Calculated properties

Compound & Space group & Theory & ΔE$_f$ [eV per atom] \\
\hline
NaLaNi$_3$As$_3$O & P4/nmm & DFT (r2SCAN) & -1.13 \\
AlTeBr$_3$Cl$_4$ & P6$_3$mc & r2SCAN+D4 & -1.07 \\
RaZrO3 & Pm-3m & DFT (r2SCAN) & -3.52 \\
Mg$_6$Ta$_2$CdC & P$\bar{3}$m1 & DFT (PBEsol) & -0.14 \\
nickel(II) chromate & Cmcm & r2SCAN+rVV10 & -1.69 \\
Ti$_2$Nb$_3$Ga$_3$ & I4/m & DFT (r2SCAN) & -0.43 \\
MgAuAl & F$\bar{4}$3m & DFT (PBE) & -0.43 \\
ScReB2 & Pnma & DFT (PBE) & -0.66 \\
TeOF$_2$ & P2$_1$ & DFT (r2SCAN) & -1.82 \\
Ti$_7$Rh$_9$ & Cmm2 & DFT (r2SCAN) & -0.76 \\
AgHg & Pnma & DFT (r2SCAN) & 0.05 \\
In(NO$_3$)$_2$F & C2/m & r2SCAN+rVV10 & -0.83 \\
AuPbSn & F-43m & DFT (PBEsol) & -0.06 \\
TlSnSbS$_3$ & Cc & DFT (r2SCAN) & -0.42 \\
WSI$_4$ & I4 & r2SCAN+D4 & -0.20 \\
AgSbP2S6 & P21 & r2SCAN+rVV10 & -0.29 \\
WO$_2$F & Imma & r2SCAN+rVV10 & -2.46 \\
Rb$_2$Zr$_5$Se$_6$S$_2$ & P$\bar{3}$m1 & DFT (r2SCAN) & -1.57 \\
NaLaZr$_2$O$_6$ & Pmc2$_1$ & DFT (r2SCAN) & -3.50 \\
Tl$_2$SnI$_4$ & Pbam & r2SCAN+rVV10 & -0.63 \\
lead scandium tantalum oxide & R3 & DFT (r2SCAN) & -2.60 \\
Ba$_2$HgTe & Fm$\bar{3}$m & DFT (PBEsol) & -0.95 \\
LaTiOS2 & #62 & r2SCAN+rVV10 & -2.63 \\
NiAs-type chromium monoselenide & - & r2SCAN+rVV10 & -0.68 \\